Simulation summary

According to WC, MAX-phase GaZr₂C has a calculated band gap of 0.0 eV.

According to DFT-PBEsol, ZrPbO4 (I41/a) has a stiffness matrix element C13 of 94.75 GPa, a stiffness matrix element C33 of 255.8 GPa, a stiffness matrix element C44 of 29.70 GPa, a Poisson's ratio from the Hill-averaged bulk and shear moduli of 0.395, a longitudinal sound velocity v_l (polycrystalline) of 5.166 km s⁻¹ and a v_t (polycrystal) of 2.156 km s⁻¹.